{"formula": "SiO2 (amorphous, F coverage 4.1 nm⁻²)", "case": "etch step (*O)3SiF + CF2(g) → (*O)2SiF-CF2-*O (CF2 inserting into the Si-O back bond), site Si initially bonded to F (1.56 Å), O (1.61 Å), O (1.62 Å) and O (1.64 Å), breaking the 1.62 Å bond, 1.45 nm² cell", "xc": "HSE06-D3(BJ)//r2SCAN+rVV10", "remark": "r2SCAN+rVV10 missed its lab check on barriers; one patch of a glass that a learned potential made; one site of one small amorphous model; the surface is metastable, as it has a lower form", "activation barrier (from the adsorbed state) [eV]": 0.68, "transition-state energy (relative to the separated reactants) [eV]": 0.43, "reverse barrier [eV]": 1.83, "overall barrier (largest rise from any state to a later one) [eV]": 0.68}
{"formula": "β-phase Si3N4 (0001) surface functionalized with chlorine at 6.0 atoms/nm² and NH at 6.0 groups/nm²", "case": "etch step (*N)SiCl3 + HCl(g) → *NH + SiCl4(g) (HCl breaking the last Si-N back bond; once the site has reacted with 2 HCl), simulation box with 1.50 nm² in-plane area", "xc": "HSE06-D3(BJ)//r2SCAN+rVV10", "remark": "r2SCAN+rVV10 missed its lab check on barriers; includes the strain of a crowded layer", "activation barrier (from the adsorbed state) [eV]": 1.38, "transition-state energy (relative to the separated reactants) [eV]": 1.20, "reverse barrier (from the adsorbed products) [eV]": 2.66, "overall barrier (largest rise from any state to a later one, desorption included) [eV]": 1.38}
{"formula": "bare Pd(111)", "case": "reaction AlMe3 → AlMe2* + Me* (dissociative adsorption), 1.05 nm² cell", "xc": "RPBE//r2SCAN+rVV10", "remark": "r2SCAN+rVV10 missed its lab check on barriers; its electronic state is in doubt", "activation barrier (from the adsorbed state) [eV]": 0.02, "transition-state energy (relative to the separated reactants) [eV]": -0.52, "reverse barrier [eV]": 0.30}
{"formula": "hydroxylated α-Al2O3(0001) surface bearing 5.1 terminal OH and 5.1 bridging OH per nm²", "case": "reaction O-H* + ZrCl4 → O-ZrCl3* + HCl (first ligand exchange), simulation box cross-sectional area: 1.37 nm2", "xc": "RPBE//r2SCAN+rVV10", "remark": "r2SCAN+rVV10 missed its lab check on barriers; other bonds change too", "activation barrier (from the adsorbed state) [eV]": 1.47, "overall barrier (largest rise from any state to a later one, desorption included) [eV]": 1.54}
{"formula": "Ge(100)-(2×1), with one Br on each dimer atom", "case": "etch step (*Ge)GeBr3 → *GeBr + GeBr2(g) (GeBr2 leaving; once the site has reacted with 2 Br2), 1.28 nm² cell", "xc": "r2SCAN+rVV10", "remark": "this method missed its lab check on barriers; a state is metallic, and so sensitive to the k-mesh; includes the strain of a crowded layer; other bonds change too; the group first parts from its back bond; the path was followed in a higher electronic state", "activation barrier (from an intermediate) [eV]": 0.70}
{"formula": "clean monoclinic HfO2(-111) surface", "case": "etch step *HfBr + HBr(g) → *HfBr-Br + H (on 1 O), where Br is shared with Hf (HBr splitting its H-Br bond; once the site has reacted with 1 HBr), periodic surface cell, 1.31 nm² in area", "xc": "RPBE//r2SCAN+rVV10", "remark": "not checked against measurements; the saddle may be that of another motion", "activation barrier (from an intermediate) [eV]": 0.37, "transition-state energy (relative to the separated reactants) [eV]": 0.12}
{"formula": "AlN(10-10) with every surface Al capped by one NH2 and every surface N by one H", "case": "reaction N-AlCl2* + NH2 → N-AlCl(NH2)* + Cl (ligand's substitution by a radical; following N-H* + AlCl3 → N-AlCl2* + HCl; the grafted Al is bonded to one N and two NH2 of the surface), simulation box cross-sectional area: 0.93 nm2", "xc": "RPBE//r2SCAN+rVV10", "remark": "not checked against measurements; a barrierless path may exist", "activation barrier (from the adsorbed state) [eV]": 0.62, "transition-state energy (relative to the separated reactants) [eV]": 0.59, "reverse barrier (from the adsorbed products) [eV]": 0.84, "overall barrier (largest rise from any state to a later one, desorption included) [eV]": 1.01}
{"formula": "5-fold site of α-AlF3(01-12)", "case": "ligand transfer F* + SiCl3(CH3) → Cl* + SiFCl2(CH3), which hands Cl to a top Al atom (originally bonded to 5 F), periodic surface cell, 1.92 nm² in area", "xc": "HSE06-D3(BJ)//r2SCAN+rVV10", "remark": "r2SCAN+rVV10 missed its lab check on barriers", "activation barrier (from the adsorbed state) [eV]": 0.36, "transition-state energy (relative to the separated reactants) [eV]": -0.45, "reverse barrier (from the adsorbed products) [eV]": 0.20}
{"formula": "amorphous Si2N2O with surface concentrations [NH2] = 1.7 nm⁻², [OH] = 3.4 nm⁻² and [NH] = 3.4 nm⁻²", "case": "etch step (*NH)(*O)Si(OH)2 + H2O(g) + H2O(g) → (*NH)Si(OH)3 + *OH + H2O(g) (H2O breaking the Si-O back bond, with a second H2O as the proton's relay; once the site has reacted with 1 H2O), initial coordination shell of the reacting Si: 3 O at 1.62, 1.63 and 1.66 Å plus 1 N at 1.71 Å, scissile bond 1.66 Å, supercell area 1.18 nm²", "xc": "RPBE//r2SCAN+rVV10", "remark": "r2SCAN+rVV10 missed its lab check on barriers; a higher saddle may lie on the way; its edge-sharing tetrahedra may be unusually reactive; one patch of a glass that a learned potential made; one site of one small amorphous model; the saddle covers only a later part of the step; the surface is metastable, as it has a lower form", "activation barrier (from the adsorbed state) [eV]": 2.34, "transition-state energy (relative to the separated reactants) [eV]": 1.63}
{"formula": "H-saturated Si(100)-2×1 (two H per dimer, one on each Si)", "case": "reaction Si-H* + Al(acac)3 → Si-Al(acac)2* + Hacac (ligand exchange on a hydrogen-ended surface), simulation box cross-sectional area: 1.18 nm2", "xc": "HSE06-D3(BJ)//r2SCAN+rVV10 with a ωB97M-V cluster correction", "remark": "not checked against measurements; crowded by its periodic images", "activation barrier (from the adsorbed state) [eV]": 2.36, "transition-state energy (relative to the separated reactants) [eV]": 1.53, "reverse barrier (from the adsorbed products) [eV]": 0.23}
{"formula": "otherwise adsorbate-free InSb(110) surface", "case": "reaction Cl* + H* → HCl(g) (recombinative desorption) at two top atoms that face each other across a trough (In-Cl and Sb-H), slab model with a 1.80 nm² lateral cell", "xc": "RPBE//r2SCAN+rVV10", "remark": "r2SCAN+rVV10 missed its lab check on barriers", "activation barrier [eV]": 0.41, "reverse barrier (from the adsorbed products) [eV]": 0.13, "overall barrier (largest rise from any state to a later one, desorption included) [eV]": 0.41}
{"formula": "Nb(110) with 0.8 F/nm² on the terrace", "case": "etch step *NbF3 + *F → NbF4(g) (the Nb is an adatom, and takes F from the terrace), periodic surface cell, 1.23 nm² in area", "xc": "r2SCAN+rVV10", "remark": "not checked against measurements; a higher saddle may lie on the way", "activation barrier [eV]": 0.41, "reverse barrier (from the adsorbed products) [eV]": 0.31}
{"formula": "bare Ta(110)", "case": "reaction WCl4* → WCl3* + Cl* (further dissociation; following WCl5 → WCl4* + Cl*; the grafted W is bonded to four Ta of the surface), 1.23 nm² cell", "xc": "r2SCAN+rVV10", "remark": "not checked against measurements; the starting surface has a lower form", "activation barrier [eV]": 0.01}
{"formula": "LiF (100)", "case": "ligand transfer F* + WCl6 → Cl* + WFCl5, which hands Cl to a top Li atom (originally bonded to 5 F), periodic surface cell, 1.18 nm² in area", "xc": "HSE06-D3(BJ)//r2SCAN+rVV10", "remark": "r2SCAN+rVV10 missed its lab check on barriers; a higher saddle may lie on the way; a lower path may exist", "activation barrier (from the adsorbed state) [eV]": 1.19, "transition-state energy (relative to the separated reactants) [eV]": 0.42, "reverse barrier (from the adsorbed products) [eV]": 1.29, "overall barrier (largest rise from any state to a later one, desorption included) [eV]": 1.19}
{"formula": "H-saturated 4H-SiC(0001) surface, one H per top Si", "case": "reaction Si-H* + SiH3(NiPr2) → Si-SiH3* + HNiPr2 (ligand exchange on a hydrogen-ended surface), simulation box cross-sectional area: 0.98 nm2", "xc": "r2SCAN+rVV10", "remark": "not checked against measurements; a lower path may exist; on the hexagonally stacked one of this polytype's two terraces", "activation barrier (from the adsorbed state) [eV]": 2.00, "transition-state energy (relative to the separated reactants) [eV]": 1.56, "reverse barrier (from the adsorbed products) [eV]": 1.56, "overall barrier (largest rise from any state to a later one, desorption included) [eV]": 2.00}
{"formula": "clean GaP(110)", "case": "reaction PH2C(CH3)3(g) → PHC(CH3)3* + H* (dissociative adsorption; PHC(CH3)3 goes to the Ga atom and H to the P atom) at two bonded surface atoms (bare Ga and bare P), 1.25 nm² cell", "xc": "HSE06-D3(BJ)//r2SCAN+rVV10", "remark": "r2SCAN+rVV10 missed its lab check on barriers", "activation barrier (from the adsorbed state) [eV]": 1.40, "transition-state energy (relative to the separated reactants) [eV]": -0.08, "reverse barrier [eV]": 1.04}
{"formula": "fluorinated bixbyite Y2O3(111) (F: 9.3 nm⁻²)", "case": "etch step *YF3 + *O + HF(g) + H2O(g) → *YF3-F + *O-H + H2O(g) (HF splitting its H-F bond over YF3 and O, with H2O as the proton's relay), simulation box with 1.94 nm² in-plane area", "xc": "r2SCAN+rVV10", "remark": "not checked against measurements; the surface has many forms, and lower ones may exist", "activation barrier (from the adsorbed state) [eV]": 0.92, "transition-state energy (relative to the separated reactants) [eV]": -0.68, "reverse barrier (from the adsorbed products) [eV]": 0.49}
{"formula": "Si(001)-2×1 surface terminated by a top layer of Ge, otherwise free of adsorbates", "case": "reaction Ga(C2H5)2* → GaC2H5* + H* + C2H4(g) (β-hydride elimination; the group's β H atom goes to a surface Ge atom that is three or more bonds from its site) at the two atoms of one dimer (Ge-Ga(C2H5)2 and Ge-H), simulation box cross-sectional area: 2.36 nm2", "xc": "RPBE//r2SCAN+rVV10", "remark": "not checked against measurements; the surface rearranged as it relaxed", "activation barrier [eV]": 0.91, "reverse barrier (from the adsorbed products) [eV]": 0.63}
{"formula": "HfF4 (100)", "case": "ligand transfer F* + CCl4 → Cl* + CFCl3, which hands Cl to a top Hf atom (originally bonded to 6 F), periodic surface cell, 1.52 nm² in area", "xc": "RPBE//r2SCAN+rVV10", "remark": "r2SCAN+rVV10 missed its lab check on barriers", "activation barrier (from the adsorbed state) [eV]": 0.89, "transition-state energy (relative to the separated reactants) [eV]": 1.28, "reverse barrier (from an intermediate) [eV]": 0.07}
{"formula": "adsorbate-free Ti(0001)", "case": "reaction SiH2Cl2 → SiH2Cl* + Cl* (dissociative adsorption), slab model with a 1.19 nm² lateral cell", "xc": "r2SCAN+rVV10", "remark": "this method missed its lab check on barriers; no saddle was found; r2SCAN+rVV10's magnetism here may be an artefact", "activation barrier (from the start of the path) [eV]": 0.00}
{"formula": "CuCl(110)", "case": "ligand transfer Cl* + Zn(CH3)2 → CH3* + ZnCl(CH3), which hands CH3 to a top Cu atom (originally bonded to 3 Cl), 1.60 nm² cell", "xc": "rev-vdW-DF2//r2SCAN+rVV10", "remark": "r2SCAN+rVV10 missed its lab check on barriers; a lower path may exist; the whole slab distorted, so it may not be the real surface", "activation barrier (from the adsorbed state) [eV]": 0.69, "transition-state energy (relative to the separated reactants) [eV]": 0.22, "reverse barrier (from the adsorbed products) [eV]": 0.53}
{"formula": "otherwise H-passivated C(111) diamond surface", "case": "reaction SiH2(g) → SiH2* (addition to dangling bonds; one Si atom bonds to the bare site) at a bare C atom, C-H at a neighbouring site, 0.88 nm² periodic surface cell", "xc": "r2SCAN+rVV10", "remark": "this method missed its lab check on barriers; no saddle was found", "activation barrier (from the start of the path) [eV]": 0.00}
{"formula": "β-ZrF4(-111)", "case": "ligand transfer F* + Ga(NMe2)3 → NMe2* + GaF(NMe2)2, which hands NMe2 to a top Zr atom (originally bonded to 6 F), 1.80 nm² cell", "xc": "rev-vdW-DF2//r2SCAN+rVV10", "remark": "r2SCAN+rVV10 missed its lab check on barriers; a higher saddle may lie on the way; a lower path may exist", "activation barrier (from the adsorbed state) [eV]": 0.83, "transition-state energy (relative to the separated reactants) [eV]": -0.42, "reverse barrier (from the adsorbed products) [eV]": 0.25}
{"formula": "otherwise adsorbate-free InN(11-20) surface", "case": "reaction Cl* + H* → HCl(g) (recombinative desorption) at two bonded surface atoms (In-Cl and N-H), slab model with a 1.40 nm² lateral cell", "xc": "HSE06-D3(BJ)//r2SCAN+rVV10", "remark": "r2SCAN+rVV10 missed its lab check on barriers; no saddle was found", "activation barrier [eV]": 2.79}